Q: What does rVV10 give for trigonal TiSnPtS₆ (P3m1, trigonal) (remark: without LO-TO splitting)?
A: The highest optical phonon frequency at Γ is 349 1/cm.

Q: What does HSE06+BSE give for monoclinic CaSnCl₄ (C2/m, monoclinic)?
A: The binding energy E_b of the lowest-energy direct exciton is 0.637 eV, the lowest bright exciton energy is 3.323 eV and the index of refraction at 589 nm (excitons included) is 2.159.

Q: What does DFT-r2SCAN give for TaTiVSi6 (Fmm2)?
A: The volume is 13.8 Å³/atom.

Task: estimate the DFT-PBEsol result for monoclinic ordered CuBS₀.₅TeSe₀.₅ (C2, monoclinic).
Answer: volume 17.9 Å³/atom

Q: What does DFT-PBEsol give for cubic AuCuZnAl (F4̄3m, cubic)?
A: The D(E) averaged from about 0.2 eV below to about 0.2 eV above E_F is 0.183 states/eV per atom, the average v_F is 14.18 10⁵ m/s, the stiffness matrix element C11 is 137.8 GPa, the stiffness matrix element C12 is 140.0 GPa and the stiffness matrix element C44 is 71.47 GPa.

Q: What does TASK give for BaCaW2S8 (I-4)?
A: The hole conductivity effective mass (directional harmonic mean) is 1.505 mₑ.

Q: What does DFT-PBEsol give for Ti3Ni3InGa2 (Amm2)?
A: The D(E) averaged from about 0.4 eV below to about 0.4 eV above E_F is 0.645 states/eV per atom, the arithmetic mean of the Voigt and Reuss shear moduli is 66.94 GPa, the Young's modulus (Voigt–Reuss–Hill average) is 175.2 GPa, the ω_max(Γ) of the simulation cell is 281.0 1/cm, the mixing energy relative to TiNiGa and TiNiIn in the P6̄2m structure is 4.011 meV/atom and the ν_H is 0.309.

Task: estimate the HISS result for trigonal PbHgS₂ (P3m1, trigonal).
Answer: theoretical electronic band gap 1.60 eV

Task: estimate the PET-OMat-S (machine-learned potential) result for cubic TaNi₂Sn (Fm3̄m, cubic).
Answer: frequency of the lowest Γ-point optical mode (negative values denote imaginary frequencies) 122.0 1/cm

Q: What does DFT-PBEsol give for tetragonal ZnIn₂SnN₄ (I4̄, tetragonal)?
A: The volume is 14.4 Å³/atom.

Q: What does DFT-PBEsol give for monoclinic LuTaS₄ (C2/c, monoclinic) (+1.5% uniaxial strain along [001], other dimensions held)?
A: The theoretical minimum direct band gap is 0.445 eV.

Q: What does DFT-HSE06 give for tetragonal Ca₂GaNbO₆ (I4/m, tetragonal)?
A: The volume is 11.5 Å³/atom.